Calculated properties

- LaNi2BiAs (P4/nmm): SevenNet-l3i5 (machine-learned potential) average volume per atom 20 Å^3/atom
- RbKPtTe2 (Imm2), Cs substituting for Rb, 1 in 8: mBEEF (remark: doubtful: it includes the strain energy of another functional's geometry) energy of substitution 0.1 eV
- La3RuIn (P6_3/mmc), (10-10) slab, slab thickness = 19.5 Å: r²SCAN+rVV10 γ_surf 0.8 J m⁻²
- C15 NbCr2, Au substituting for Nb (Au_Nb), substituted fraction x = 1/8: r²SCAN lattice parameter a 6.896 angstrom, ⟨dNN⟩ (dopant site, 16-fold coordination) 2.875 angstrom, per-atom volume change ΔV/V0 -0.776 %
- Cs3Ag3P2 (R-3m): mTASK me* 0.47 m_0
- Mn2Al5 (R-3m), neutral Mn vacancy (V_Mn), simulation box of 28 atoms: LDA D(E) averaged from about 0.4 eV below to about 0.4 eV above EF 0.461 states/eV per atom
- CaY2As2 (P4/mbm), (100) surface, 7.8 Å film: r²SCAN electron affinity 3.3 eV
- Ta4VMo (P4/mmm), (101) slab, slab thickness = 12.1 Å: GGA-PBEsol electron work function 3.8 eV
- Sc4AsTe3 (I4/mmm), P substituting for Te (P_Te) (site 1 of 2), substituted fraction x = 1/12: HSE06 D(E) averaged from about 0.4 eV below to about 0.4 eV above EF 0.421 states/eV per atom
- MgScAg10 (Imm2): r²SCAN density 8.986 g cm⁻³, nearest-neighbor distance averaged over all atoms 2.904 angstrom, lattice parameter a 8.749 angstrom, b 9.586 angstrom, c-axis lattice parameter 5.058 angstrom, average bond length from Sc to its 12 closest atoms 2.938 angstrom
- In2Ga5AlP8 (P3m1), neutral Li interstitial, 48-atom cell, from the pure elements: GGA-PBEsol E_form 0.2 eV
- TeS2 (C2), 2D form, 1-layer slab: HSE06+D3 calculated lowest direct bandgap 3.105 eV, hole eff. mass (directional harmonic avg.) 1.185 m_0
- NbV4W5 (P4/mmm), (110) slab, slab thickness = 6.5 Å: LDA (remark: doubtful: it includes the strain energy of another functional's geometry) γ_surf 3.5 J m⁻²
- hexagonal GaTe, Au substituting for Ga (Au_Ga), substituted fraction x = 1/16: r²SCAN+D3(BJ) calculated energy gap between occupied and unoccupied states 0.000 eV
- Sc2TaB2 (C2/c): GGA-PBEsol calculated VBM–CBM gap 0.0 eV
- Mg2Zn5S6Se (R3m): HSE06 calculated widest band gap in the vicinity of the Fermi level 2.930 eV, calculated energy gap between occupied and unoccupied states 2.930 eV
- Ba7F12Cl2 (P-6), Se substituting for Cl (Se_Cl) (18-fold site), substituted fraction x = 1/4: r²SCAN+D4 cell spin magnetic moment 1 μ_B, maximum site-projected spin moment 0.819 μ_B
- AuTlBr4 (C2/m), sheet, 4 layers: r²SCAN+rVV10 calculated lowest direct bandgap 1.078 eV
- ZrNbMn2 (Fm-3m), (110) slab, slab thickness = 6.5 Å: HSE06 D(E) averaged from about 0.2 eV below to about 0.2 eV above EF 0.580 states/eV per atom, spin polarization near the Fermi level -32.90 %, maximum site-projected spin moment 3.705 μ_B
- Hf2S2SeTe (Pm), In substituting for Hf (next to 2 S, 2 Se and 2 Te), 1 in 8: SevenNet-l3i5+D3(BJ) (machine-learned potential) energy of substitution 2.9 eV
- SrCaZr2O6 (Pmn2_1): PET-MAD-S 1.6 (machine-learned potential) average volume per atom 13 Å^3/atom
- WTi5C4Si2 (P3m1), Ga substituting for Si (Ga_Si) (next to 6 Ti), substituted fraction x = 1/8: HSE06 energy of substitution 0.0 eV
- K2MgC2O6 (R-3m): HSE06 calculated widest band gap in the vicinity of the Fermi level 6.238 eV, calculated energy gap between occupied and unoccupied states 6.238 eV
- Pb2CdSe2Te (P-3m1), (11-20) surface, 8.6 Å film: LAK (remark: doubtful: it includes the strain energy of another functional's geometry) γ_surf 0.1 J m⁻²